Calculated properties

Formula, Symmetry, Functional, Result
La1 O1 Sb1 Zn1, "P4/nmm, no. 129", r²SCAN+rVV10, calculated density 6.73 g cm⁻³; energy above the lowest-energy combination of other phases -74 meV per atom; cohesive energy 4.84 eV atom⁻¹
Ni2 Pt1 Ta1, "I4/mmm, no. 139", r2SCAN meta-GGA, calculated density 15.43 g cm⁻³; energy above the lowest-energy combination of other phases 53 meV per atom; cohesive energy 6.19 eV atom⁻¹; D(EF) 0.36 per eV per atom